Relaxed structures from a DFT study of C on As's site at the Al core of the 30° Shockley partial in AlAs (F-43m)

They can include metastable forms and reference structures, such as a clean host or a free molecule. Learned potentials proposed many of the starting structures, and made any amorphous part.

The defect in the dipole's cell (Al288As287C, charge +2, net moment 1 μB), relaxed in r2SCAN:
576
Lattice="21.4726 -19.6914 0.9582 20.3661 19.6914 -0.876 0 0 16.0645" pbc="T T T"
As 12.511 9.417 -0.373
Al 14.845 10.237 -0.264
Al 28.776 10.223 -0.317
As 14.866 12.711 -0.256
As 17.218 6.144 -0.202
As 24.191 6.134 -0.165
Al 19.543 6.954 -0.167
Al 26.5 6.955 -0.224
As 19.513 9.412 -0.19
As 26.467 9.407 -0.232
Al 21.834 10.224 -0.182
As 21.833 12.683 -0.155
Al 17.205 13.513 -0.172
Al 24.149 13.497 -0.182
As 21.952 2.857 -0.076
Al 17.29 3.688 -0.129
Al 24.257 3.681 -0.094
As 17.262 15.978 -0.099
As 24.167 15.956 -0.111
Al 19.601 16.81 -0.065
Al 15.242 0.416 0.045
Al 22.079 0.404 0.049
As 12.996 -0.461 0.129
As 19.772 -0.414 0.059
Al 19.905 -2.87 0.173
Al 13.018 -2.925 0.28
Al 26.91 -2.866 0.253
As 29.338 -6.957 0.394
As 31.691 -3.607 0.403
Al 10.746 -6.309 0.461
Al 31.663 -6.105 0.486
As 10.78 -3.898 0.468
As 8.406 -7.026 0.589
Al 6.102 -2.908 0.705
Al 34.047 -2.85 0.799
As 6.143 -0.434 0.843
Al 3.903 0.441 0.943
As 41.238 -0.415 1.031
As 34.234 -0.391 1.134
Al 38.939 0.426 1.075
As 4.227 2.884 1.196
Al 6.59 3.681 1.268
As 6.648 6.143 1.372
As 32.228 3.043 1.549
Al 34.552 3.765 1.455
As 34.582 6.209 1.492
Al 8.995 6.926 1.556
Al 29.976 6.964 1.625
Al 11.342 10.251 1.614
As 11.44 2.817 1.667
As 13.706 6.138 1.713
As 29.953 9.416 1.661
As 9.593 -0.617 1.754
Al 13.765 3.677 1.79
Al 27.76 3.703 1.813
As 27.672 6.151 1.777
Al 16.038 6.957 1.791
Al 23.027 6.95 1.843
As 16.018 9.421 1.758
As 22.994 9.407 1.825
Al 18.349 10.23 1.815
Al 25.309 10.219 1.785
As 18.36 12.693 1.839
As 25.299 12.674 1.811
As 18.465 2.864 1.903
As 25.456 2.867 1.904
Al 20.782 3.68 1.921
As 20.711 6.136 1.851
Al 20.687 13.509 1.861
As 20.733 15.972 1.937
Al 23.056 16.803 1.923
Al 21.046 -15.984 2.14
As 16.315 -0.413 2.108
As 23.263 -0.419 2.067
As 30.124 -0.42 2.054
Al 11.785 0.401 2.056
Al 18.619 0.412 2.067
Al 25.557 0.416 2.052
Al 32.265 0.697 2.089
As 18.712 -16.807 2.157
As 21.131 -13.526 2.234
Al 23.459 -12.71 2.248
As 21.086 -3.689 2.189
Al 16.442 -2.87 2.213
Al 23.4 -2.874 2.199
Al 16.525 -12.679 2.296
As 16.532 -10.228 2.326
As 23.486 -10.248 2.281
Al 18.846 -9.416 2.282
Al 25.814 -9.437 2.329
As 18.825 -6.96 2.268
As 25.811 -6.972 2.305
Al 14.184 -6.165 2.347
Al 21.141 -6.147 2.254
As 14.144 -3.707 2.308
As 28.103 -3.691 2.295
Al 30.426 -2.859 2.349
Al 28.137 -6.158 2.379
Al 9.564 -3.019 2.394
As 30.491 -10.284 2.473
Al 11.896 -9.45 2.458
As 11.882 -7.004 2.493
As 32.836 -6.955 2.521
Al 7.244 -6.216 2.61
Al 35.181 -6.173 2.712
As 7.254 -3.764 2.664
Al 7.491 0.409 2.733
As 35.24 -3.705 2.785
Al 37.595 -2.892 2.881
As 2.825 -0.423 2.956
Al 0.535 0.423 3
As 37.808 -0.433 3.074
Al 35.54 0.42 3.119
As 7.811 2.82 3.264
As 35.671 2.878 3.419
Al 33.443 7.007 3.523
Al 10.184 3.585 3.608
Al 31.119 3.829 3.625
As 10.177 6.07 3.594
As 12.51 9.411 3.645
As 31.116 6.249 3.653
Al 12.508 6.932 3.699
Al 28.793 10.222 3.689
As 14.949 2.858 3.839
As 28.879 2.877 3.847
As 17.212 6.139 3.817
As 24.202 6.137 3.849
Al 26.509 6.96 3.791
As 19.514 9.413 3.828
As 26.478 9.413 3.782
Al 14.845 10.226 3.758
Al 21.837 10.227 3.836
As 14.867 12.695 3.773
Al 24.163 13.508 3.835
As 21.97 2.862 3.935
Al 17.281 3.679 3.893
Al 24.278 3.683 3.909
Al 19.54 6.952 3.852
As 21.843 12.69 3.862
Al 17.203 13.504 3.851
As 17.258 15.968 3.931
As 24.211 15.973 3.905
Al 19.592 16.801 3.959
As 22.199 -16.809 4.144
As 19.809 -0.415 4.072
As 26.698 -0.428 4.092
Al 15.09 0.409 4.083
Al 22.107 0.408 4.066
Al 28.969 0.422 4.052
Al 17.612 -15.974 4.204
Al 24.538 -15.986 4.166
As 17.614 -3.692 4.218
As 24.578 -3.698 4.229
Al 19.92 -2.87 4.189
As 12.751 -0.429 4.191
As 17.668 -13.517 4.287
As 24.617 -13.526 4.259
Al 19.986 -12.698 4.253
Al 26.953 -12.717 4.328
As 20.001 -10.239 4.287
As 26.989 -10.25 4.349
Al 15.379 -9.421 4.346
Al 22.322 -9.426 4.287
As 15.358 -6.97 4.34
As 22.307 -6.966 4.271
Al 24.63 -6.159 4.299
Al 17.666 -6.148 4.279
Al 12.96 -2.884 4.301
Al 26.895 -2.88 4.27
As 13.073 -10.248 4.435
As 29.338 -6.96 4.408
As 31.698 -3.616 4.405
Al 29.324 -9.441 4.457
Al 10.691 -6.15 4.485
Al 31.667 -6.114 4.499
As 10.646 -3.66 4.498
As 8.403 -7.014 4.601
Al 6.173 -2.907 4.718
Al 34.068 -2.886 4.786
As 6.421 -0.439 4.813
Al 4.078 0.41 4.934
As 34.376 -0.438 5.116
As 41.212 -0.426 5.067
Al 38.932 0.426 5.115
Al 32.24 0.688 5.076
As 4.248 2.867 5.204
Al 6.602 3.67 5.268
Al 34.583 3.781 5.449
As 6.655 6.135 5.377
As 34.596 6.216 5.517
As 32.274 3.034 5.642
Al 8.998 6.925 5.566
Al 11.342 10.251 5.63
As 11.396 2.787 5.707
As 13.694 6.12 5.734
Al 29.959 7.003 5.689
As 29.948 9.443 5.697
Al 13.741 3.652 5.816
Al 27.715 3.703 5.85
As 27.667 6.152 5.8
Al 16.029 6.946 5.81
As 16.014 9.412 5.78
As 22.996 9.402 5.84
Al 18.346 10.225 5.833
Al 25.312 10.212 5.802
As 25.296 12.665 5.831
As 18.478 2.866 5.916
As 25.428 2.86 5.936
Al 20.797 3.68 5.935
As 20.716 6.135 5.866
Al 23.033 6.947 5.858
As 18.36 12.689 5.859
Al 20.687 13.509 5.877
Al 23.059 16.807 5.929
As 20.736 15.971 5.952
As 16.334 -0.418 6.062
As 23.259 -0.421 6.1
As 30.262 -0.378 6.053
Al 18.632 0.412 6.053
Al 25.554 0.408 6.087
As 18.741 -16.809 6.2
Al 21.064 -15.979 6.171
As 21.084 -3.689 6.213
Al 16.444 -2.874 6.213
Al 23.397 -2.877 6.22
As 21.135 -13.521 6.254
Al 16.541 -12.674 6.312
Al 23.46 -12.7 6.268
As 16.535 -10.225 6.348
As 23.489 -10.24 6.298
Al 18.85 -9.414 6.301
Al 25.818 -9.431 6.347
As 18.825 -6.958 6.291
As 25.817 -6.965 6.321
Al 14.188 -6.168 6.348
Al 21.141 -6.147 6.275
As 14.145 -3.712 6.286
As 28.12 -3.679 6.304
Al 30.445 -2.837 6.344
Al 11.658 0.387 6.274
Al 11.9 -9.453 6.443
As 11.886 -7.009 6.44
Al 28.146 -6.15 6.392
As 30.491 -10.286 6.487
As 32.834 -6.955 6.539
Al 7.244 -6.237 6.638
Al 9.537 -3.017 6.631
Al 35.177 -6.174 6.733
As 7.234 -3.787 6.717
As 35.23 -3.702 6.809
Al 37.585 -2.887 6.904
As 2.851 -0.416 6.912
Al 0.553 0.423 6.988
Al 7.362 0.434 6.955
As 37.769 -0.423 7.108
Al 35.507 0.472 7.15
As 9.537 -0.61 7.253
As 7.773 2.855 7.299
As 35.663 2.907 7.443
Al 33.443 7.019 7.55
Al 10.162 3.604 7.637
As 10.169 6.085 7.612
Al 31.124 3.775 7.721
As 31.133 6.208 7.682
Al 12.505 6.938 7.715
As 12.509 9.417 7.662
Al 28.784 10.208 7.731
As 17.219 6.145 7.832
Al 26.504 6.952 7.819
As 19.514 9.412 7.844
As 26.471 9.402 7.804
Al 14.844 10.234 7.778
As 14.864 12.708 7.798
As 14.971 2.86 7.85
As 28.871 2.893 7.875
Al 17.292 3.689 7.902
Al 24.278 3.679 7.948
As 24.197 6.132 7.872
Al 19.544 6.953 7.866
Al 21.836 10.223 7.85
As 21.834 12.682 7.878
Al 17.203 13.512 7.868
Al 24.15 13.496 7.85
As 24.168 15.955 7.923
Al 29.042 0.459 8.035
As 21.968 2.859 7.962
As 17.258 15.979 7.951
Al 19.598 16.81 7.976
As 19.777 -0.411 8.095
As 26.765 -0.421 8.099
Al 15.242 0.416 8.078
Al 22.086 0.405 8.09
As 22.207 -16.81 8.171
Al 17.617 -15.971 8.231
Al 24.547 -15.988 8.179
As 17.597 -3.685 8.237
As 24.59 -3.691 8.244
Al 19.908 -2.867 8.208
As 12.996 -0.462 8.161
As 17.67 -13.515 8.308
As 24.621 -13.528 8.27
Al 19.988 -12.696 8.273
Al 26.959 -12.726 8.34
As 20.006 -10.238 8.304
Al 22.326 -9.423 8.305
As 22.314 -6.963 8.288
Al 24.636 -6.153 8.315
Al 17.656 -6.143 8.297
Al 13.018 -2.926 8.313
Al 26.91 -2.877 8.281
As 26.99 -10.256 8.365
Al 15.37 -9.415 8.364
As 15.343 -6.961 8.36
As 29.335 -6.962 8.425
As 31.682 -3.613 8.419
As 13.054 -10.225 8.453
Al 29.324 -9.444 8.473
Al 10.747 -6.312 8.495
Al 31.662 -6.113 8.516
As 10.78 -3.901 8.501
As 8.41 -7.038 8.627
Al 6.103 -2.91 8.736
Al 34.044 -2.887 8.808
As 6.143 -0.435 8.877
Al 3.904 0.441 8.98
As 34.309 -0.42 9.115
As 41.235 -0.415 9.08
Al 38.937 0.429 9.135
As 4.227 2.884 9.231
Al 6.591 3.682 9.302
As 6.648 6.144 9.406
Al 34.58 3.769 9.497
As 34.586 6.21 9.54
Al 32.262 0.687 9.609
Al 8.995 6.928 9.59
Al 11.341 10.256 9.648
As 11.44 2.817 9.698
As 13.706 6.139 9.745
Al 29.982 6.954 9.735
As 29.957 9.407 9.725
As 9.594 -0.617 9.785
As 32.257 3.055 9.793
Al 13.765 3.678 9.821
As 27.673 6.151 9.825
Al 16.038 6.956 9.825
As 16.019 9.421 9.796
Al 18.349 10.23 9.849
Al 25.309 10.218 9.819
As 25.3 12.673 9.843
As 18.466 2.864 9.934
Al 27.761 3.707 9.917
As 20.712 6.135 9.883
Al 23.028 6.95 9.877
As 22.995 9.406 9.856
As 18.361 12.694 9.875
Al 20.687 13.51 9.895
As 25.463 2.864 9.967
Al 20.783 3.679 9.952
As 20.733 15.972 9.973
Al 23.056 16.803 9.957
As 16.313 -0.414 10.141
As 23.286 -0.417 10.103
As 30.194 -0.401 10.12
Al 11.785 0.402 10.087
Al 18.618 0.411 10.1
Al 25.588 0.412 10.094
As 18.715 -16.806 10.242
Al 21.049 -15.983 10.196
As 21.091 -3.686 10.223
Al 16.442 -2.871 10.247
Al 23.407 -2.873 10.234
As 21.132 -13.525 10.274
Al 16.53 -12.679 10.33
Al 23.46 -12.708 10.284
As 23.488 -10.246 10.316
Al 18.848 -9.415 10.315
As 18.827 -6.959 10.302
As 25.815 -6.967 10.338
Al 21.144 -6.145 10.288
As 14.143 -3.708 10.341
As 28.112 -3.683 10.325
As 16.533 -10.228 10.359
Al 25.816 -9.434 10.362
Al 14.183 -6.167 10.382
Al 28.142 -6.154 10.41
Al 9.565 -3.019 10.426
Al 30.439 -2.864 10.376
As 30.491 -10.281 10.507
Al 11.898 -9.454 10.496
As 11.883 -7.008 10.527
As 32.831 -6.947 10.557
Al 7.245 -6.216 10.641
As 7.255 -3.764 10.695
Al 35.169 -6.149 10.756
As 35.207 -3.667 10.843
Al 7.494 0.41 10.764
Al 37.57 -2.876 10.919
As 2.823 -0.423 10.994
Al 0.532 0.423 11.043
As 37.736 -0.41 11.116
Al 35.476 0.506 11.184
As 7.814 2.821 11.295
As 35.577 2.931 11.54
Al 10.186 3.587 11.639
As 10.179 6.073 11.626
Al 33.431 6.997 11.585
As 31.144 6.144 11.732
Al 12.509 6.935 11.731
As 12.51 9.416 11.677
Al 28.787 10.233 11.732
As 17.212 6.137 11.848
Al 26.505 6.962 11.838
As 26.475 9.415 11.817
Al 14.843 10.236 11.791
As 14.863 12.71 11.808
As 14.947 2.857 11.869
As 28.949 2.914 11.935
Al 17.279 3.677 11.922
As 24.198 6.137 11.884
Al 19.539 6.951 11.882
As 19.514 9.412 11.859
Al 21.837 10.228 11.867
As 21.845 12.69 11.893
Al 17.2 13.515 11.882
Al 24.164 13.508 11.865
As 24.214 15.973 11.936
As 21.961 2.86 11.969
Al 24.266 3.684 11.952
As 17.247 15.981 11.962
Al 19.584 16.806 11.99
As 19.81 -0.417 12.102
As 26.754 -0.416 12.13
Al 15.088 0.409 12.114
Al 22.108 0.407 12.094
Al 29.02 0.483 12.124
Al 31.281 3.702 12.078
As 22.206 -16.809 12.19
Al 24.543 -15.984 12.204
Al 19.919 -2.872 12.222
As 12.749 -0.429 12.224
Al 17.551 -15.971 12.272
As 17.656 -13.518 12.327
As 24.619 -13.524 12.294
Al 19.977 -12.699 12.29
As 19.998 -10.24 12.321
Al 22.321 -9.424 12.321
As 22.312 -6.963 12.304
Al 17.664 -6.152 12.312
Al 24.636 -6.151 12.333
As 17.614 -3.695 12.25
As 24.593 -3.689 12.263
Al 12.959 -2.883 12.333
Al 26.914 -2.87 12.308
Al 26.955 -12.713 12.362
As 26.99 -10.246 12.383
Al 15.375 -9.43 12.382
As 15.356 -6.977 12.374
As 29.336 -6.953 12.443
As 31.675 -3.606 12.446
As 13.07 -10.257 12.47
Al 29.324 -9.436 12.492
Al 10.691 -6.149 12.517
Al 31.662 -6.107 12.538
As 10.646 -3.659 12.53
As 8.4 -7.005 12.637
Al 6.174 -2.905 12.748
Al 34.004 -2.802 12.832
As 6.425 -0.437 12.843
Al 4.083 0.411 12.965
As 41.181 -0.42 13.099
As 34.174 -0.298 13.133
Al 38.892 0.433 13.152
As 4.257 2.868 13.237
Al 6.609 3.672 13.3
As 6.658 6.137 13.409
Al 34.169 3.681 13.55
As 34.544 6.134 13.561
Al 9.001 6.928 13.598
Al 32.243 1.113 13.674
As 11.397 2.788 13.739
C 32.264 3.045 13.692
Al 29.978 7 13.721
As 29.947 9.442 13.725
Al 11.344 10.257 13.662
Al 13.742 3.653 13.847
As 13.695 6.12 13.765
As 27.673 6.153 13.834
Al 16.029 6.946 13.84
As 16.016 9.413 13.807
Al 25.307 10.216 13.834
As 18.47 2.864 13.947
Al 27.711 3.697 13.909
As 20.711 6.135 13.897
Al 23.026 6.949 13.89
As 22.993 9.405 13.871
Al 18.347 10.227 13.862
As 18.362 12.691 13.885
As 25.294 12.669 13.863
Al 20.689 13.509 13.906
As 25.421 2.861 13.97
Al 20.785 3.68 13.965
As 20.738 15.972 13.978
Al 23.061 16.808 13.957
As 16.332 -0.42 14.093
As 23.261 -0.423 14.125
As 30.3 -0.298 14.139
Al 18.63 0.411 14.082
Al 25.556 0.411 14.113
As 18.724 -16.806 14.237
Al 21.052 -15.977 14.204
As 21.083 -3.694 14.244
Al 16.442 -2.875 14.245
As 21.132 -13.519 14.287
Al 16.488 -12.723 14.348
Al 23.459 -12.697 14.3
As 23.492 -10.235 14.331
Al 18.83 -9.433 14.334
As 18.818 -6.972 14.323
Al 21.135 -6.154 14.307
As 14.145 -3.713 14.317
As 28.147 -3.641 14.346
Al 23.398 -2.878 14.251
Al 11.659 0.388 14.306
As 16.514 -10.26 14.381
Al 25.822 -9.421 14.38
As 25.828 -6.951 14.355
Al 14.188 -6.169 14.38
Al 28.158 -6.125 14.429
Al 30.48 -2.789 14.405
As 30.494 -10.281 14.519
Al 11.897 -9.451 14.476
As 11.885 -7.008 14.471
As 32.833 -6.947 14.572
Al 7.239 -6.226 14.669
As 7.232 -3.779 14.749
Al 9.537 -3.015 14.663
Al 35.168 -6.136 14.757
As 35.203 -3.65 14.831
Al 37.567 -2.871 14.932
As 2.85 -0.415 14.938
Al 0.552 0.424 15.008
Al 7.364 0.435 14.986
As 37.703 -0.406 15.138
Al 35.423 0.488 15.209
As 9.539 -0.608 15.286
As 7.776 2.855 15.332
As 35.569 2.926 15.432
Al 31.304 3.672 15.366
As 10.171 6.085 15.644
Al 33.42 7.02 15.563
Al 10.164 3.605 15.67
As 31.146 6.131 15.672
Al 12.506 6.938 15.746
As 14.97 2.859 15.883
As 28.967 2.925 15.865
As 26.74 -0.412 16.132
Al 29.003 0.495 16.072
As 22.213 -16.81 16.192
Al 17.545 -15.972 16.236
Al 24.551 -15.986 16.206
As 17.655 -13.52 16.338
As 24.623 -13.526 16.3
Al 19.975 -12.701 16.302
As 19.999 -10.243 16.335
Al 22.321 -9.426 16.336
As 22.312 -6.965 16.319
Al 24.635 -6.151 16.347
Al 17.653 -6.146 16.328
As 17.595 -3.688 16.267
As 24.591 -3.69 16.276
Al 26.96 -12.724 16.371
As 26.992 -10.253 16.396
Al 15.365 -9.421 16.394
As 15.341 -6.966 16.391
As 13.05 -10.224 16.485
Al 29.325 -9.44 16.504
